Calculated properties

When a surface Ir atom (bonded to 9 Ir, and to N of the adsorbate; 0.1 Å above the adsorbate-free surface's top heavy atom) beside intact adsorbed HNMe2 on clean (111) surface of iridium (0.98 nm⁻² coverage) is calculated with r2SCAN+rVV10, the shortest Ir–Ir bond is 2.73 Å, the longest Ir–Ir bond length is 2.75 Å and the bond length between surface Ir and adsorbate N is 2.18 Å.